Relaxed structures from a DFT study of Mn on In's site at the In core of the 90° Shockley partial in InP (F-43m)

They can include metastable forms and reference structures, such as a clean host or a free molecule. Learned potentials proposed many of the starting structures, and made any amorphous part.

The defect in the dipole's cell (In287MnP288, charge +1, net moment 5 μB), relaxed in r2SCAN:
576
Lattice="20.4103 -20.5032 0.021 22.9027 20.5032 -0.0398 0 0 16.707" pbc="T T T"
P 11.419 -10.672 0.019
P 21.136 -7.262 0.007
P 28.304 -7.264 0.005
In 8.956 -6.382 0.011
In 23.545 -6.398 0.004
In 30.702 -6.427 0.027
P 30.781 -3.861 0.012
P 37.696 -3.925 -0.002
P 8.865 -3.823 0.008
P 23.691 -3.838 0.001
In 18.921 -2.981 -0.001
In 26.097 -2.96 -0.007
P 3.601 -0.437 0.012
In 8.281 0.465 0.05
P 36.883 2.937 -0.011
P 22.063 2.988 -0.008
P 15.009 3.115 -0.003
In 17.383 3.908 0.009
In 24.482 3.863 -0.011
P 24.597 6.418 -0.005
P 31.884 6.357 0.037
P 17.446 6.451 0.013
In 34.308 7.248 -0.01
In 12.669 7.275 -0.009
In 19.838 7.287 0.001
In 27.018 7.262 -0.001
P 12.653 9.811 -0.004
P 19.846 9.838 0.006
P 27.054 9.825 -0.007
In 15.049 10.638 0.039
In 22.241 10.696 -0.008
In 29.473 10.678 0.004
P 29.444 13.243 -0.019
P 22.189 13.255 -0.017
In 17.395 14.031 -0.002
In 24.594 14.105 -0.024
In 31.866 3.778 0.112
P 15.009 13.185 0.092
In 14.525 0.606 0.22
In 33.184 -3.085 0.29
P 33.933 -0.613 0.901
In 12.056 0.595 1.546
P 36.007 -0.626 1.738
P 12.764 -3.734 1.949
In 12.678 -6.311 2.036
P 30.043 -0.496 2.009
In 25.371 0.445 1.993
In 40.865 0.45 2.02
P 11.437 3.048 2.04
In 6.757 3.912 2.042
In 9.066 7.302 2.046
In 23.231 17.512 2.04
P 22.869 20.062 2.009
P 17.634 -17.505 2.08
In 20.045 -16.647 2.082
P 19.919 -14.094 2.086
P 27.088 -14.05 2.069
In 15.032 -13.264 2.094
In 22.324 -13.239 2.085
P 15.037 -10.684 2.09
P 22.288 -10.684 2.087
P 29.45 -10.664 2.086
In 31.861 -9.887 2.097
In 10.216 -9.772 2.112
In 17.464 -9.821 2.094
In 24.687 -9.82 2.088
P 31.845 -7.351 2.099
P 17.514 -7.253 2.099
P 24.72 -7.265 2.09
P 10.235 -7.184 2.098
In 19.942 -6.401 2.095
In 27.119 -6.419 2.088
P 27.223 -3.861 2.08
P 5.232 -3.819 2.1
P 20.091 -3.84 2.1
In 36.515 -3.139 2.101
In 22.517 -2.967 2.084
In 29.619 -3.037 2.096
In 7.654 -2.919 2.125
In 15.286 -2.93 2.067
P 15.9 -0.44 2.123
P 22.925 -0.425 2.057
In 4.802 0.438 2.109
In 18.274 0.428 2.113
P 4.401 2.98 2.062
P 18.51 2.984 2.093
P 25.703 2.991 2.064
In 35.546 3.719 2.077
In 28.159 3.822 2.073
In 20.902 3.856 2.089
In 13.801 3.951 2.062
P 35.51 6.316 2.065
P 21.008 6.412 2.091
P 28.242 6.389 2.081
P 13.848 6.483 2.094
In 30.676 7.234 2.13
In 16.253 7.271 2.102
In 23.407 7.28 2.087
P 16.25 9.816 2.121
P 23.439 9.84 2.083
P 30.707 9.816 2.092
In 18.641 10.667 2.096
In 25.849 10.696 2.08
P 18.59 13.219 2.095
P 25.816 13.259 2.068
In 20.975 14.088 2.074
In 28.232 14.121 2.073
P 20.844 16.646 2.053
In 34.227 -6.533 2.227
P 7.252 -0.375 2.208
P 33.034 2.883 2.25
P 34.166 -3.995 2.412
In 32.348 0.416 2.65
P 12.348 -0.438 3.897
P 39.575 -0.435 4.037
In 28.818 0.427 4.042
In 37.091 0.429 3.984
In 11.645 -2.9 4.099
P 3.539 -0.45 4.136
P 26.429 -0.438 4.136
In 1.135 0.436 4.13
P 14.932 2.975 4.132
P 36.856 2.972 4.144
P 7.884 3.107 4.138
In 39.295 3.842 4.123
In 10.27 3.958 4.123
P 10.26 6.495 4.129
P 24.439 16.646 4.134
In 19.641 17.528 4.128
P 21.231 -17.518 4.172
In 23.627 -16.655 4.173
P 16.28 -14.101 4.176
P 23.509 -14.104 4.175
In 18.701 -13.244 4.174
In 25.9 -13.241 4.173
P 11.423 -10.686 4.19
P 18.678 -10.684 4.177
P 25.855 -10.693 4.178
In 28.248 -9.859 4.176
In 13.837 -9.773 4.173
In 21.092 -9.828 4.177
P 21.137 -7.269 4.179
P 28.247 -7.321 4.18
P 13.864 -7.189 4.158
In 30.66 -6.586 4.192
In 16.313 -6.367 4.187
In 23.543 -6.403 4.177
In 9.032 -6.248 4.186
P 30.639 -4.064 4.169
P 37.706 -3.9 4.202
P 16.431 -3.802 4.2
P 23.68 -3.845 4.173
P 9.068 -3.638 4.185
In 3.938 -2.995 4.172
In 18.898 -2.965 4.187
In 26.086 -2.986 4.167
P 19.351 -0.432 4.245
In 14.738 0.404 4.214
In 21.783 0.437 4.184
P 29.353 2.945 4.185
P 22.086 2.987 4.172
In 17.32 3.836 4.172
In 24.503 3.855 4.159
P 31.879 6.348 4.241
P 17.412 6.393 4.187
P 24.616 6.418 4.167
In 34.31 7.231 4.16
In 12.659 7.299 4.178
In 19.807 7.252 4.177
In 27.035 7.277 4.166
P 12.644 9.836 4.181
P 19.83 9.808 4.18
P 27.081 9.847 4.163
In 15.054 10.621 4.216
In 22.225 10.676 4.171
In 29.503 10.724 4.172
P 22.176 13.235 4.162
P 29.511 13.307 4.153
In 17.396 14.047 4.189
In 24.577 14.09 4.153
In 8.377 0.588 4.34
In 31.848 3.769 4.332
P 15.028 13.159 4.268
In 32.925 -3.12 4.491
P 32.248 -0.632 5.129
In 10.85 0.597 5.645
P 30.168 -0.63 5.951
P 36.128 -0.499 6.131
In 40.814 0.435 6.134
P 5.202 -3.855 6.248
In 29.58 -3.124 6.243
In 7.61 -2.933 6.241
P 6.981 -0.444 6.246
P 4.383 2.984 6.246
P 11.437 3.042 6.177
In 6.751 3.897 6.24
In 13.829 3.863 6.23
In 28.124 3.851 6.247
P 13.839 6.417 6.245
In 9.065 7.296 6.223
P 25.802 13.237 6.239
In 20.971 14.092 6.246
In 28.216 14.092 6.232
P 20.832 16.651 6.221
In 23.219 17.518 6.217
P 22.844 20.069 6.167
P 17.604 -17.516 6.256
In 20.021 -16.657 6.259
P 19.905 -14.101 6.267
P 27.085 -14.061 6.273
In 15.074 -13.22 6.267
In 22.313 -13.247 6.265
P 15.054 -10.653 6.261
P 22.279 -10.69 6.269
P 29.45 -10.666 6.265
In 31.856 -9.868 6.292
In 10.218 -9.778 6.276
In 17.48 -9.811 6.266
In 24.678 -9.83 6.266
P 17.527 -7.251 6.265
P 24.706 -7.276 6.27
P 31.845 -7.33 6.303
P 10.234 -7.19 6.268
In 19.952 -6.401 6.268
In 27.108 -6.449 6.274
In 12.673 -6.308 6.269
P 27.187 -3.895 6.268
P 20.099 -3.845 6.268
P 12.741 -3.723 6.28
In 22.523 -2.975 6.266
In 36.508 -3.047 6.274
In 15.247 -2.917 6.31
P 22.928 -0.435 6.281
In 4.619 0.429 6.255
In 18.118 0.432 6.324
In 25.34 0.458 6.256
P 18.486 2.976 6.264
P 25.683 3.001 6.26
In 20.891 3.84 6.256
In 35.642 3.843 6.275
P 21 6.4 6.263
P 28.231 6.411 6.263
P 35.56 6.403 6.251
In 16.234 7.25 6.276
In 23.403 7.264 6.254
In 30.663 7.259 6.305
P 16.242 9.798 6.302
P 23.433 9.824 6.256
P 30.702 9.833 6.267
In 18.636 10.648 6.268
In 25.844 10.676 6.251
P 18.593 13.2 6.267
In 34.237 -6.524 6.37
P 15.658 -0.381 6.44
P 33.221 2.94 6.43
P 34.191 -3.981 6.486
In 33.846 0.464 6.819
P 10.56 -0.443 8.008
In 29.12 0.435 8.195
In 37.364 0.404 8.167
In 23.618 -16.652 8.35
P 13.888 -7.22 8.343
P 8.856 -3.829 8.339
In 3.956 -3.002 8.339
In 26.097 -2.96 8.349
In 11.273 -2.909 8.266
P 39.753 -0.452 8.273
P 26.632 -0.432 8.267
In 1.084 0.428 8.33
In 8.185 0.423 8.287
P 36.882 2.936 8.344
P 7.946 2.987 8.3
P 29.389 2.975 8.313
P 15.002 3.097 8.34
In 10.296 3.927 8.256
In 24.479 3.86 8.347
In 39.295 3.854 8.321
P 10.257 6.463 8.301
In 34.309 7.247 8.343
In 12.663 7.262 8.326
P 12.65 9.801 8.342
P 27.052 9.82 8.346
In 22.235 10.688 8.344
P 22.179 13.246 8.336
P 29.44 13.236 8.33
In 24.582 14.094 8.326
P 24.448 16.652 8.306
In 19.64 17.494 8.318
P 21.224 -17.52 8.35
P 16.283 -14.091 8.36
P 23.516 -14.097 8.356
In 18.702 -13.236 8.358
In 25.901 -13.206 8.35
P 11.42 -10.673 8.371
P 18.676 -10.676 8.359
P 25.877 -10.658 8.357
In 13.842 -9.793 8.357
In 21.09 -9.822 8.358
In 28.281 -9.823 8.359
P 21.136 -7.262 8.361
P 28.304 -7.268 8.363
In 8.952 -6.387 8.356
In 16.331 -6.392 8.36
In 23.545 -6.398 8.359
In 30.702 -6.429 8.381
P 30.781 -3.863 8.365
P 37.694 -3.927 8.352
P 16.473 -3.837 8.363
P 23.69 -3.838 8.357
In 18.92 -2.984 8.364
P 3.504 -0.462 8.358
P 19.316 -0.446 8.388
In 21.732 0.438 8.352
P 22.06 2.985 8.355
In 17.377 3.899 8.354
P 17.439 6.442 8.364
P 24.595 6.415 8.351
P 31.884 6.357 8.39
In 19.831 7.279 8.353
In 27.016 7.259 8.354
P 19.84 9.83 8.359
In 15.045 10.633 8.388
In 29.471 10.672 8.357
P 15.007 13.181 8.444
In 17.393 14.028 8.35
In 31.866 3.778 8.466
In 33.185 -3.085 8.643
In 14.528 0.588 8.56
P 33.935 -0.614 9.254
In 12.019 0.619 9.791
P 36.008 -0.628 10.093
P 12.729 -3.686 10.315
P 11.448 3.07 10.33
P 17.631 -17.507 10.438
In 20.039 -16.646 10.442
P 19.916 -14.094 10.444
P 27.096 -14.071 10.428
In 15.031 -13.265 10.449
In 22.32 -13.238 10.442
P 15.037 -10.685 10.447
P 22.287 -10.684 10.443
P 29.454 -10.692 10.442
In 31.86 -9.895 10.445
In 17.464 -9.823 10.45
In 24.686 -9.821 10.445
P 24.721 -7.267 10.444
P 10.234 -7.186 10.444
In 27.12 -6.421 10.444
In 12.666 -6.276 10.398
P 27.225 -3.864 10.434
P 5.205 -3.844 10.443
In 22.517 -2.97 10.441
In 29.621 -3.039 10.45
In 15.262 -2.929 10.427
P 7.156 -0.459 10.437
P 30.047 -0.498 10.361
P 22.93 -0.429 10.423
In 4.696 0.429 10.415
In 25.374 0.444 10.351
In 40.854 0.448 10.389
P 4.41 2.979 10.415
P 25.703 2.99 10.421
In 35.546 3.719 10.431
In 20.883 3.847 10.447
In 28.159 3.821 10.428
In 6.776 3.892 10.357
In 13.811 3.969 10.396
P 35.51 6.316 10.419
P 20.997 6.405 10.444
P 28.241 6.388 10.436
P 13.844 6.496 10.437
In 9.084 7.268 10.402
In 23.398 7.272 10.44
P 23.431 9.832 10.436
P 30.706 9.815 10.446
In 18.639 10.666 10.45
In 25.842 10.684 10.433
P 18.587 13.218 10.449
P 25.803 13.246 10.419
In 20.973 14.086 10.428
In 28.218 14.097 10.421
P 20.84 16.643 10.408
In 23.227 17.509 10.396
P 22.854 20.058 10.393
In 10.217 -9.774 10.463
P 31.844 -7.358 10.45
P 17.516 -7.257 10.458
In 19.943 -6.405 10.451
P 20.093 -3.845 10.46
In 36.514 -3.141 10.456
In 7.639 -3.009 10.468
P 15.797 -0.427 10.545
In 18.198 0.427 10.502
P 18.484 2.979 10.452
In 30.676 7.233 10.483
In 16.252 7.274 10.452
P 16.248 9.817 10.473
In 34.225 -6.537 10.579
P 33.035 2.883 10.604
P 34.165 -3.999 10.765
In 32.351 0.415 11.003
P 11.923 -0.269 12.28
In 37.087 0.428 12.342
P 39.57 -0.437 12.405
In 28.824 0.427 12.394
P 21.243 -17.519 12.527
In 23.637 -16.654 12.527
P 16.278 -14.104 12.53
P 23.512 -14.105 12.53
In 18.698 -13.245 12.53
In 25.904 -13.248 12.525
P 11.422 -10.683 12.544
P 18.678 -10.686 12.532
P 25.859 -10.7 12.53
In 28.255 -9.87 12.528
In 13.833 -9.766 12.524
In 21.091 -9.83 12.531
P 21.14 -7.273 12.533
P 28.249 -7.331 12.533
P 13.859 -7.179 12.506
In 30.661 -6.591 12.545
In 16.31 -6.364 12.542
In 23.544 -6.404 12.53
In 9.027 -6.28 12.535
P 30.64 -4.068 12.523
P 23.684 -3.848 12.526
P 9.058 -3.673 12.523
In 3.944 -3.006 12.527
In 18.889 -2.969 12.541
In 26.088 -2.987 12.52
In 11.6 -2.809 12.459
P 3.566 -0.454 12.516
P 26.438 -0.44 12.488
In 1.148 0.434 12.5
In 21.764 0.435 12.538
In 7.928 0.656 12.527
P 29.355 2.946 12.538
P 14.882 2.99 12.493
P 22.076 2.984 12.526
P 36.854 2.971 12.5
P 7.96 3.14 12.497
In 17.288 3.828 12.529
In 39.293 3.84 12.479
In 10.405 3.889 12.485
In 24.495 3.852 12.512
P 10.271 6.437 12.491
P 17.401 6.389 12.54
P 24.611 6.415 12.521
In 19.799 7.247 12.531
In 34.31 7.233 12.514
In 12.657 7.297 12.528
In 27.03 7.273 12.52
P 12.64 9.833 12.533
P 19.827 9.804 12.533
P 27.076 9.842 12.517
In 22.223 10.674 12.525
In 29.498 10.716 12.526
P 22.176 13.233 12.516
P 29.502 13.299 12.505
In 17.395 14.045 12.543
In 24.577 14.087 12.507
P 24.442 16.646 12.488
In 19.64 17.526 12.484
P 37.705 -3.902 12.557
P 16.42 -3.801 12.554
P 19.326 -0.435 12.602
In 14.478 0.433 12.559
P 31.88 6.349 12.595
In 15.052 10.618 12.569
P 15.026 13.157 12.621
In 31.849 3.77 12.686
In 32.925 -3.123 12.845
P 32.249 -0.634 13.482
P 30.17 -0.631 14.305
P 36.123 -0.501 14.486
In 40.825 0.436 14.493
Mn 11.445 0.627 14.466
P 22.861 20.071 14.535
P 17.61 -17.515 14.609
In 20.028 -16.659 14.612
P 19.907 -14.103 14.62
P 27.101 -14.064 14.621
In 15.073 -13.22 14.619
In 22.313 -13.248 14.62
P 15.053 -10.654 14.608
P 22.279 -10.692 14.622
P 29.456 -10.681 14.617
In 31.858 -9.87 14.648
In 10.218 -9.777 14.632
In 17.479 -9.813 14.618
In 24.678 -9.829 14.615
P 17.529 -7.254 14.614
P 24.707 -7.277 14.621
P 10.232 -7.189 14.626
In 19.953 -6.404 14.619
In 27.109 -6.449 14.623
In 12.666 -6.289 14.61
P 27.189 -3.896 14.62
P 5.219 -3.84 14.608
P 20.101 -3.849 14.615
P 12.717 -3.7 14.615
In 29.581 -3.125 14.595
In 7.651 -2.99 14.588
In 22.524 -2.978 14.616
In 36.507 -3.048 14.629
P 7.158 -0.441 14.634
P 22.937 -0.439 14.619
In 4.708 0.433 14.607
In 25.346 0.458 14.603
P 4.417 2.983 14.592
P 11.463 3.019 14.6
P 18.467 2.976 14.616
P 25.684 3.001 14.61
In 20.878 3.838 14.607
In 35.64 3.844 14.63
In 6.781 3.899 14.636
In 13.83 3.912 14.61
In 28.125 3.852 14.599
P 20.996 6.399 14.616
P 28.231 6.411 14.616
P 35.559 6.404 14.605
P 13.843 6.454 14.607
In 9.088 7.278 14.581
In 16.244 7.263 14.632
In 23.401 7.265 14.607
P 23.435 9.827 14.61
P 30.701 9.834 14.621
In 18.641 10.655 14.622
In 25.846 10.681 14.605
P 18.597 13.205 14.621
P 25.809 13.245 14.593
In 20.976 14.095 14.601
In 28.224 14.099 14.59
P 20.84 16.655 14.575
In 23.228 17.52 14.574
P 31.845 -7.332 14.657
In 34.238 -6.526 14.725
In 15.224 -2.906 14.657
P 15.558 -0.355 14.744
In 18.049 0.437 14.653
In 30.662 7.26 14.659
P 16.247 9.808 14.656
P 34.191 -3.982 14.841
P 33.22 2.94 14.784
In 33.843 0.465 15.174
P 10.623 -0.452 16.451
In 29.12 0.435 16.547
In 37.362 0.405 16.518
In 11.289 -2.924 16.648
P 39.751 -0.452 16.623
P 26.632 -0.432 16.618
P 21.238 -17.521 16.697
In 23.632 -16.657 16.704
P 16.283 -14.09 16.711
P 23.521 -14.1 16.703
In 18.702 -13.236 16.711
In 25.902 -13.2 16.698
P 18.676 -10.675 16.711
P 25.878 -10.653 16.703
In 13.843 -9.796 16.702
In 21.09 -9.821 16.71
In 28.281 -9.818 16.702
P 13.89 -7.224 16.675
In 16.331 -6.39 16.703
P 16.474 -3.834 16.696
In 3.978 -2.988 16.708
P 19.323 -0.443 16.685
In 1.151 0.43 16.674
In 21.738 0.44 16.679
P 7.966 3.013 16.692
P 29.389 2.975 16.666
In 10.327 3.939 16.665
In 39.297 3.855 16.672
P 10.266 6.474 16.676
P 24.467 16.665 16.661
In 19.642 17.495 16.671
